Calculated properties

compound  space group  case  method  result
GeSe<sub>2</sub>  -  sheet  DFT-PBEsol  calculated lowest direct bandgap 0.699 eV
Al4Te2SeS  P3m1  -  PBE+D3(BJ)  c<sub>13</sub> 11.78 GPa; c<sub>33</sub> 33.68 GPa; c<sub>44</sub> 9.64 GPa; Poisson's ratio (Voigt–Reuss–Hill average) 0.250